Simulation summary

Task: estimate the r²SCAN result for the (100) face of SnPb4SSe4 (I4/m, tetragonal) (film 4.8 angstroms in thickness).
Answer: VBM depth below vacuum 4.54 eV